When tetragonal ordered InAs0.5P0.5 in P4/mmm, no. 123 (+0.75% shear strain between [001] and [110]) is calculated with PBEsol+SOC, the calculated bandgap is 0.00 eV.